alpha-quartz SiO2, V(O)–H(i) pair, ground-state structure at each charge state q; HSE06 (remark: not checked against measurements); change in formation energy at a hydrostatic volume change of -1.5% (charge -1, Fermi level at the valence band top) -11 meV; change in formation energy at a hydrostatic volume change of +1.5% (charge -1, Fermi level at the valence band top) 11 meV; change in formation energy at -2% biaxial strain in the (001) plane (charge -1, Fermi level at the valence band top) -10 meV; change in formation energy at +2% biaxial strain in the (001) plane (charge -1, Fermi level at the valence band top) 13 meV; change in formation energy at -1% strain under uniaxial stress along [100] in the most favourable orientation (charge -1, Fermi level at the valence band top) -12 meV; change in formation energy at +1% strain under uniaxial stress along [100] in the most favourable orientation (charge -1, Fermi level at the valence band top) -17 meV
InGaZnO4 (amorphous, quench rate = 270 K/ps), In atom (bonded to 6 O; 3.59 Å from the defect) at interstitial H (charge -1; as H on metal; nearest metals Ga at 1.6 Å, Ga at 2.3 Å, In at 2.5 Å, Ga at 3.0 Å and Ga at 3.2 Å); r²SCAN (remark: such values missed their lab check, which had only other elements; a learned potential made the glass; usually not the lowest form at this charge); quadrupole coupling C_Q of ¹¹⁵In -42 MHz; field-gradient asymmetry η 0.56
freestanding HfO2 membrane with (011) faces and 16 cation layers, derived from the polar oIII polymorph (Pca2_1), c as the polar axis, unpassivated, surface polarity assigned as cleaved; r²SCAN+rVV10 (remark: not checked against measurements; the film left that phase as it relaxed, and what it became depends on the search; the phase may yet survive in DFT; a lower form may have been missed); excess stress per face along the cell's 5.22 Å edge (positive if tensile) -9.15 N/m; excess stress per face perpendicular to the cell's 5.22 Å edge (positive if tensile) 15.71 N/m; magnitude of the shear excess stress per face along the cell's 5.22 Å edge 0.02 N/m
otherwise H-covered Si(111), reaction Si2H6(g) → Si2H5* + H* (dissociative adsorption) at two neighbouring top atoms (bare Si and bare Si), 1.15 nm² cell; transition-state theory on rev-vdW-DF2//r²SCAN+rVV10 (remark: r2SCAN+rVV10 missed its lab check on barriers; the saddle may be that of another motion); log10 of the rate constant of crossing the barrier in s⁻¹ (from the adsorbed state, 1000 °C) 11.6
amorphous Al2O3 with 7.2 F per nm², surface Al atom (bonded to 6 O; 5.5 Å below the adsorbate-free surface's top heavy atom) beside reacted XeF2 (split into Xe (with no bond to the surface) and 2 × F (on Al)), coverage 0.90 per nm²; HSE06 ΔSCF on r²SCAN+rVV10 geometries (remark: its lab check passed, but had no case like this; one small patch, and a learned potential made the glass; the surface is metastable, as it has a lower form; its calibration, in a metal, may not carry over; other products may be lower); core-level Al 2p3/2 binding energy (from the vacuum level of the adsorbate-free surface, calibrated to one measured line) 80.89 eV
Ru in P63/mmc, cleavage through a sheet of interstitial H in the (0001) plane, 15.79 H per nm² or 1 per primitive cell of the plane, neutral cell, cut between atomic planes 2.13 Å apart; PBEsol on rescaled r²SCAN geometries (remark: not checked against measurements); relaxed work of separation (both faces together) 3.86 J/m²
O(2×1)/Mo(110) with threefold-hollow adsorption at θ_O = 0.5, surface Mo atom (bonded to O and 10 Mo, and to 2 C of the adsorbate; 0.9 Å below the adsorbate-free surface's top heavy atom) beside intact adsorbed RuCpEt(CO)2, 0.89 nm⁻² coverage; r²SCAN ΔSCF on r²SCAN+rVV10 geometries (remark: its lab check passed, but had no case like this); core-level Mo 3d5/2 binding energy (from the Fermi level, calibrated to one measured line) 228.29 eV; core-level Mo 3d5/2 binding-energy shift (relative to the substrate's own line) 0.39 eV; initial-state part of the Mo 3d5/2 shift (relative to the substrate's own line) 0.55 eV; final-state (screening) part of the Mo 3d5/2 shift (relative to the substrate's own line) -0.16 eV